DFT results

Crystal; System; Theory; Remark; Result
N dangling bond (backed by three Ga) with added H near the interface of SiO2 on GaN(1-100); 1.0 Å from interface 1 on the GaN side; HISS; "one site in one model; a lower structure may be missing; not checked against measurements"; "binding energy (positive if bound) relative to a free H atom (charge 0 before and after) 4.98 eV; binding energy (positive if bound) relative to a free H atom (Fermi level at the VBM of GaN) 4.98 eV; binding energy (positive if bound) relative to a free H atom (Fermi level at mid-gap of GaN) 4.85 eV; binding energy (positive if bound) relative to a free H atom (Fermi level at the CBM of GaN) 2.83 eV"
H-decorated O vacancy near the interface of amorphous Al2O3 on amorphous InGaZnO4; 0.2 angstroms inside the InGaZnO4 (amorphous) from interface 1; HISS; "one site in one model; not checked against measurements"; "binding energy (positive if bound) relative to a free H atom (charge +1 before and after) 3.63 eV; binding energy (positive if bound) relative to a free H atom (Fermi level at the CBM of amorphous InGaZnO4) 2.78 eV"
complex of added hydrogen and a trivalent silicon center (back-bonded to three C) near the interface in Al2O3-covered 4H-SiC(0001); 0.9 Å into the 4H-SiC from its (0001) silicon-face interface with Al2O3 (interface 1); DFT (r2SCAN); "one site in one model; a lower structure may be missing; the same calculation in HSE06 missed its lab check"; "binding energy (positive if bound) relative to a free H atom (charge 0 before and after) 3.93 eV; binding energy (positive if bound) relative to a free H atom (Fermi level at the VBM of 4H-SiC) 2.80 eV; binding energy (positive if bound) relative to a free H atom (Fermi level at mid-gap of 4H-SiC) 3.93 eV; binding energy (positive if bound) relative to a free H atom (Fermi level at the CBM of 4H-SiC) 3.46 eV"
an As dangling bond (backed by three Ga) with added H near the interface of HfO2 on GaAs(110); 0.9 Å into the GaAs from interface 1, the upper (110) face of GaAs against HfO2; DFT (r2SCAN); "one site in one model; a lower structure may be missing; not checked against measurements"; "binding energy (positive if bound) relative to a free H atom (Fermi level at the VBM of GaAs) 2.24 eV; binding energy (positive if bound) relative to a free H atom (Fermi level at mid-gap of GaAs) 1.82 eV; binding energy (positive if bound) relative to a free H atom (Fermi level at the CBM of GaAs) 1.39 eV"
regular silicon-silicon bond with extra hydrogen close to the interface between SiO2 and Si(001) (model 3); 1.6 angstroms inside the silicon from interface 1; HISS; "one site in one model; the defect moves or rebonds away from this site; not checked against measurements"; "binding energy (positive if bound) relative to a free H atom (charge +1 before and after) 3.18 eV; binding energy (positive if bound) relative to a free H atom (Fermi level at the VBM of Si) 2.31 eV"
an O vacancy with added H near the interface of amorphous Al2O3 on amorphous InGaZn4O7; 1.0 Å into the amorphous InGaZn4O7 from interface 1; HISS; "one site in one model; a lower structure may be missing; the passivant doesn't stay bonded at the defect; includes a wider rearrangement of the stack; its depth differs with its charge; not checked against measurements"; "binding energy (positive if bound) relative to a free H atom (Fermi level at the VBM of amorphous InGaZn4O7) 5.25 eV; binding energy (positive if bound) relative to a free H atom (Fermi level at mid-gap of amorphous InGaZn4O7) 3.55 eV"
V_O–H complex near the a-SiO2/a-InGaZnO4 interface, model 2; 0.4 angstroms inside the SiO2 (amorphous) from interface 1; HISS; "one site in one model; includes a wider rearrangement of the stack; not checked against measurements"; "binding energy (positive if bound) relative to a free H atom (charge +1 before and after) 4.02 eV; binding energy (positive if bound) relative to a free H atom (charge 0 before and after) 0.89 eV; binding energy (positive if bound) relative to a free H atom (Fermi level at the CBM of amorphous InGaZnO4) 2.43 eV"
a C dangling bond (backed by three Si) with added H near the interface of SiO2 on the polar faces of 4H-SiC (model 3); 0.9 Å into the 4H-SiC from interface 2, the C face, (000-1), of 4H-SiC against SiO2; DFT (r2SCAN); "one site in one model; a lower structure may be missing; the same calculation in HSE06 missed its lab check"; "binding energy (positive if bound) relative to a free H atom (charge 0 before and after) 4.44 eV; binding energy (positive if bound) relative to a free H atom (Fermi level at the VBM of 4H-SiC) 4.44 eV; binding energy (positive if bound) relative to a free H atom (Fermi level at mid-gap of 4H-SiC) 4.44 eV; binding energy (positive if bound) relative to a free H atom (Fermi level at the CBM of 4H-SiC) 3.26 eV"
Ge replacing Ga, plus added H, near the interface of an amorphous Al2O3 layer on amorphous InGa3Zn2O8; 2.1 angstroms inside the InGa3Zn2O8 (amorphous) from interface 1; HISS; "one site in one model; includes a wider rearrangement of the stack; not checked against measurements"; "binding energy (positive if bound) relative to a free H atom (charge +1 before and after) 1.58 eV; binding energy (positive if bound) relative to a free H atom (Fermi level at the VBM of amorphous InGa3Zn2O8) 6.06 eV; binding energy (positive if bound) relative to a free H atom (Fermi level at mid-gap of amorphous InGa3Zn2O8) 4.16 eV; binding energy (positive if bound) relative to a free H atom (Fermi level at the CBM of amorphous InGa3Zn2O8) 2.70 eV"
an In vacancy with added H near the interface of amorphous Al2O3 on amorphous In3GaZn2O8; 2.3 Å into the amorphous In3GaZn2O8 from interface 1; HISS; "one site in one model; the defect moves or rebonds away from this site; the passivant doesn't stay bonded at the defect; not checked against measurements"; "binding energy (positive if bound) relative to a free H atom (charge +1 before and after) 4.88 eV; binding energy (positive if bound) relative to a free H atom (Fermi level at mid-gap of amorphous In3GaZn2O8) 4.88 eV"
an O vacancy with added H near the interface of amorphous HfO2 on amorphous InGa3Zn2O8; 0.2 Å into the amorphous HfO2 from interface 1; hybrid DFT (HSE06); "one site in one model; includes a wider rearrangement of the stack; a lower structure may be missing; the passivant doesn't stay bonded at the defect; its depth differs with its charge; not checked against measurements"; "binding energy (positive if bound) relative to a free H atom (Fermi level at the VBM of amorphous InGa3Zn2O8) 5.84 eV; binding energy (positive if bound) relative to a free H atom (Fermi level at mid-gap of amorphous InGa3Zn2O8) 4.41 eV; binding energy (positive if bound) relative to a free H atom (Fermi level at the CBM of amorphous InGa3Zn2O8) 2.98 eV"
an O vacancy with added H near the interface of amorphous HfO2 on amorphous InGaZn4O7; 6.7 Å into the amorphous InGaZn4O7 from interface 1; hybrid DFT (HSE06); "one site in one model; a lower structure may be missing; the passivant doesn't stay bonded at the defect; includes a wider rearrangement of the stack; its depth differs with its charge; not checked against measurements"; "binding energy (positive if bound) relative to a free H atom (Fermi level at the VBM of amorphous InGaZn4O7) 5.04 eV; binding energy (positive if bound) relative to a free H atom (Fermi level at mid-gap of amorphous InGaZn4O7) 3.81 eV; binding energy (positive if bound) relative to a free H atom (Fermi level at the CBM of amorphous InGaZn4O7) 2.57 eV"
an O vacancy with added H near the interface of amorphous Al2O3 on bixbyite In2O3(001); 4.7 Å into the bixbyite In2O3 from interface 1; HISS; "one site in one model; the passivant doesn't stay bonded at the defect; not checked against measurements"; binding energy (positive if bound) relative to a free H atom (charge +2 before and after) 1.65 eV
Al replacing In, plus added H, near the interface of an amorphous HfO2 layer on amorphous In3GaZn2O8; 6.9 angstroms inside the In3GaZn2O8 (amorphous) from interface 1; HISS; "one site in one model; includes a wider rearrangement of the stack; not checked against measurements"; "binding energy (positive if bound) relative to a free H atom (Fermi level at the VBM of amorphous In3GaZn2O8) 6.17 eV; binding energy (positive if bound) relative to a free H atom (Fermi level at mid-gap of amorphous In3GaZn2O8) 4.58 eV; binding energy (positive if bound) relative to a free H atom (Fermi level at the CBM of amorphous In3GaZn2O8) 2.99 eV"
Si dangling bond (backed by two Si and one O) with added H near the interface of HfO2/SiO2 on Si(001) (model 2); 0.6 Å above the lower Si(001)/SiO2 interface, in the Si, interface 4; HISS; "one site in one model; a lower structure may be missing; the same calculation in HSE06 missed its lab check"; "binding energy (positive if bound) relative to a free H atom (charge 0 before and after) 3.71 eV; binding energy (positive if bound) relative to a free H atom (Fermi level at the VBM of Si) 3.40 eV; binding energy (positive if bound) relative to a free H atom (Fermi level at mid-gap of Si) 3.71 eV; binding energy (positive if bound) relative to a free H atom (Fermi level at the CBM of Si) 3.71 eV"
dangling bond on twofold Al-coordinated O with H added near the interface between amorphous Al2O3 and a WSe2 monolayer; 1.5 angstroms inside the Al2O3 (amorphous) from interface 1; r2SCAN+rVV10; "one site in one model; a lower structure may be missing; not checked against measurements"; "binding energy (positive if bound) relative to a free H atom (Fermi level at the VBM of monolayer WSe2) 3.44 eV; binding energy (positive if bound) relative to a free H atom (Fermi level at mid-gap of monolayer WSe2) 2.73 eV; binding energy (positive if bound) relative to a free H atom (Fermi level at the CBM of monolayer WSe2) 2.03 eV"